- MeOH adsorbed on bare α-Al2O3(1-102), coverage 0.82 per nm², intact: r²SCAN+rVV10 adsorption energy (negative if bound) -1.80 eV